Calculated properties

* monoclinic HfO2 (#14), Ca replacing Hf next to C replacing O (Ca_Hf–C_O), charge 0, spin 1, on the O site with 3 Hf at a mean 2.08 Å, about C1 symmetry, nucleus: C with 1 O at 1.33 Å, 3 Hf at 2.34 to 2.75 Å and 1 Ca at 2.42 Å, part of the defect and with the most spin: r²SCAN on HSE06 geometries (remark: in a test radical the isotropic part was over 25% off the all-electron value) isotropic HFCC for ¹³C 113 MHz, ¹³C anisotropic hyperfine parameter b (A∥ = a + 2b) -33.1 MHz
* α-cristobalite SiO2(101) surface with 4.9 single silanol groups/nm², reaction O-SiH2(NMe2)* + H2O → O-SiH2(OH)* + HNMe2 (co-reactant's ligand exchange; following O-H* + SiH2(NMe2)2 → O-SiH2(NMe2)* + HNMe2; the grafted Si is bonded to one O of the surface), simulation box cross-sectional area: 1.63 nm2: HSE06-D3(BJ)//r²SCAN+rVV10 with a ωB97M-V cluster correction (remark: r2SCAN+rVV10 missed its lab check on barriers) energy barrier relative to the adsorbed reactants 0.71 eV, relative energy of the TS (separated reactants = 0) 0.01 eV, reverse barrier height measured from the adsorbed product state 0.78 eV, overall energy barrier including desorption (largest rise from any state to a subsequent one) 0.71 eV